First-principles data

crystal & system & functional & shortest bond length between an Cl atom of the adsorbate and an Hf atom of the surface [angstrom] & shortest bond length between an O atom of the adsorbate and an Hf atom of the surface [angstrom] & shortest bond length between an Mo atom of the adsorbate and an O atom of the surface [angstrom] & shortest O-H···O hydrogen bond length, from surface H to acceptor O [angstrom] & maximum change in Mo–Cl bond length upon adsorption [angstrom] & maximum change in Mo–O bond length upon adsorption [angstrom] \\
\hline
hydroxylated monoclinic HfO2(001) (7.6 bridging OH per nm²) with adsorbed MoO2Cl2 & coverage 0.95 per nm², intact & r²SCAN+rVV10 & 2.93 & 2.29 & 1.92 & 2.05 & 0.363 & 0.078 \\